Simulation summary

am-Ga2O3, Ga atom (bonded to 4 O at 1.83 to 1.89 Å), sample 4, generated by quenching, no defect introduced by r2SCAN with semicore states (remark: such values missed their lab check; a learned potential made the glass; the sign means little, as η is near 1) → gallium-71 quadrupolar coupling C_Q 11.1 MHz
the gas-phase reaction Sr(C5Me5)2 + H2O → Sr(C5Me5)(OH) + C5Me5H by transition-state theory on ωB97M-V//PBE0-D3(BJ) (remark: not checked against measurements; the saddle lies below the separated products; the reactants first form a complex; the barrier from the reactants' complex may be much higher) → base-10 logarithm of the per-molecule reaction rate in s⁻¹ at 200 °C and p(co-reactant) = 100 Pa 2.7, base-10 logarithm of the per-molecule reaction rate in s⁻¹ at 300 °C and p(co-reactant) = 100 Pa 2.6, base-10 logarithm of the per-molecule reaction rate in s⁻¹ at 400 °C and p(co-reactant) = 100 Pa 2.6
CH3I adsorbed on Si-terminated TaSi2(10-12) by rev-vdW-DF2 (remark: this method missed its lab check on binding energies) → ΔG_ads (harmonic approximation, 200 °C, 10 Pa) 0.53 eV, ΔG_ads (harmonic approximation, 300 °C, 10 Pa) 0.75 eV, ΔG_ads (harmonic approximation, 400 °C, 10 Pa) 0.97 eV
free-standing HfO2 slab (parent phase: antipolar orthorhombic Pbca, orientation: (100), cation layers: 6), indices w.r.t. 10.0×5.2×5.0 Å cell, O swapped for 2 Cl on both sides, 1× per side per 26 Å² by one-shot HSE06 on r2SCAN+rVV10 orbitals and geometries (remark: not checked against measurements) → surface formation energy (mean of both faces, relative to the crystal and free HCl and H2O at 0 K) 1.18 J/m^2, total energy referenced to the monoclinic (P21/c) bulk crystal and isolated HCl and H2O at T = 0 K 380.9 meV per cation, bulk energy of the parent phase with respect to monoclinic P21/c bulk 56.9 meV per cation, ΔE per O → 2 Cl exchange vs. the bare slab (HCl in, H2O out, negative if favorable) -1.269 eV, ionisation energy minus that of the adsorbate-free film (taken from the bulk valence band edge, mean of both sides) 1.06 eV
amorphous In-Ga-Zn oxide (In:Ga:Zn = 3:1:1), O atom (bonded to 4 In; 3.91 Å from the defect) at interstitial H (charge +1; as a hydroxyl; nearest metals In at 2.4 Å, In at 2.5 Å, In at 2.6 Å, Ga at 3.1 Å and In at 3.1 Å) by HSE06 on r2SCAN geometries (remark: such values missed their lab check; a learned potential made the glass) → C_Q (e²qQ/h) of ¹⁷O 1.34 MHz
an O vacancy near the interface of monoclinic HfO2(001) on amorphous SiO2, 0.2 Å into the monoclinic HfO2 from interface 1, at a site bonded to 2 Hf + 1 Si by TASK (remark: one site in one model; the defect moves or rebonds away from this site; the same calculation in HSE06 missed its lab check) → ε(+2/0) − E_VBM (monoclinic HfO2) 4.63 eV
diamond-cubic germanium, H_i-C_Ge, M_tot = 1 μ_B at q = 0, M_tot = 0 μ_B at q = -1, metastable state at q = -1 by HISS (remark: this method missed its lab check) → transition level ε(0/1−) measured from the VBM 0.80 eV, transition level ε(0/1−) measured down from the CBM 0.26 eV
elemental silicon-I, Fe_i-Zn_Si, charge 0, spin 2, about Cs symmetry, nucleus: Si with 4 Si at 2.36 to 2.40 Å and 1 Fe at 2.91 Å, 2.91 Å from the atom with the most spin, mean of 2 alike by DD-PBE0 on HSE06 geometries → ∫(ρ↑ − ρ↓) dV over the atom's Voronoi cell 0.005 electrons